[r2SCAN] Ba2Pd3CuGa4 (space group P-4m2): optical absorption per unit volume of a small spherical particle in water between 400 and 700 nm = 31 μm²/μm³, optical absorption per unit volume of a small spherical particle in water between 700 and 1350 nm = 4.5 μm²/μm³
[r2SCAN] Sc5NbCo6 (space group Immm): net magnetic moment μ = 0.2 Bohr magnetons per atom
[r2SCAN] Rh2Ti (space group Pnma, No. 62): Ti 3d contribution to N(EF) in states per eV per Ti atom = 0.21, Rh 4d contribution to N(EF) in states per eV per Rh atom = 0.52
[r2SCAN+rVV10 shifted to the HSE06 gap] Tl2CeSbS4 (space group Imma): refractive index extrapolated to infinite wavelength = 3.33, high-frequency dielectric constant = 11.1, n at 589 nm = 3.83, double refraction at long wavelengths = 0.201, 589 nm birefringence = 0.023, direct optical absorption onset E_onset at 1 μm⁻¹ = 0.85 eV